First-principles data

Formula & Space group & System & Method & Remark & Substitution energy [eV] \\
\hline
tetragonal AgTi2 & I4/mmm & Ir-on-Ti substitution, on 1 of 18 sublattice sites & r²SCAN & doubtful: this method may have relaxed the cell to another structure than the given one & -0.59 \\
cubic TaHfK2O6 & Fm-3m & Sr-on-K substitution, on 1 of 8 sublattice sites & LDA & doubtful: it includes the strain energy of another functional's geometry & -4.68 \\
delafossite InCuO2 & - & Bi-on-Cu substitution, on 1 of 7 sublattice sites & PBEsol & doubtful & 0.85 \\
monoclinic CuNi3 & C2/m & Fe-on-Ni substitution (next to 4 Cu and 8 Ni), on 1 of 27 sublattice sites & r²SCAN & doubtful: it includes the strain energy of another functional's geometry & -0.29 \\